DFT results

## Bi₂Sb₂SeTe₅ (Cm)
PET-OMAD-S (machine-learned potential) results
remark: without LO-TO splitting
highest Γ-point phonon frequency: 153 cm⁻¹